r2SCAN+rVV10 run on a free-standing (100) film of 6 cation layers cut from polar orthorhombic (Pca21) HfO2, polar axis c, with 2 NH3 taken up on each face per 25 Å² cell (remark: not checked against measurements; it may have no barrier to the lower form; sensitive to the arrangement of H; only metastable; the k-mesh can miss a band edge) finished: electron affinity (from the bulk band edge, mean of both faces) = -0.27 eV
one-shot HSE06 on r2SCAN+rVV10 orbitals and geometries run on free-standing Hf0.5Zr0.5O2 slab (parent phase: monoclinic P21/c, orientation: (110), cation layers: 7), layered order with Hf and Zr each on every other plane, no surface passivation (remark: not checked against measurements; the k-mesh can miss a band edge) finished: electron affinity (from the bulk band edge, face with the higher vacuum level) = 1.51 eV, electron affinity (from the bulk band edge, face with the lower vacuum level) = 1.37 eV
one-shot HSE06 on r2SCAN+rVV10 orbitals and geometries run on free-standing ZrO2 slab (parent phase: monoclinic P21/c, orientation: (110), cation layers: 8), 3 NH3 adsorbed on each surface per 39 Å² cell (remark: not checked against measurements; some molecules are loosely bound and turn easily; sensitive to the arrangement of H; the k-mesh can miss a band edge) finished: electron affinity (from the bulk band edge, mean of both faces) = 0.97 eV
one-shot HSE06 on r2SCAN+rVV10 orbitals and geometries run on I41/amd TiO2 (anatase) as a freestanding (100) slab 3 cation layers thick, before adsorption (remark: not checked against measurements; it may have no barrier to the lower form; one-shot gaps come out too wide in this compound; only metastable; the k-mesh can miss a band edge) finished: electron affinity (mean of both faces) = 3.73 eV, calculated band gap (counting any surface states) = 4.2 eV